Simulation summary

[r2SCAN with a full core hole] non-crystalline Ga-Zn oxide of metal composition Ga:Zn = 1:5, O atom (of a hydroxyl; neighbours Zn at 2.01 Å (which has 4 O), Zn at 2.09 Å (4 O), Zn at 2.18 Å (4 O); H at 0.969 Å; 0.97 Å from the defect) at interstitial H (charge +1; as a hydroxyl; nearest metals Zn at 2.6 Å, Zn at 2.7 Å, Zn at 2.8 Å, Zn at 3.0 Å and Zn at 3.0 Å), broadened by 1 eV, energy scale aligned to the experimental peak of ZnO (remark: not checked against measurements; a learned potential made the glass; includes a lasting rearrangement of the glass): O K-edge absorption intensity at the top of peak 1 of 2 (as a cross section) = 1.42 Mb, O K-edge XANES peak height (absolute cross section, 2nd of 2 peaks) = 0.44 Mb